Simulation summary

| formula | space group | method | resistivity at 300 K (a) [μΩ cm] | resistivity at 300 K (c) [μΩ cm] |
|---|---|---|---|---|
| Sc2Ni2Sn | P4/mbm | PBEsol + spin-orbit coupling | 43 | 15 |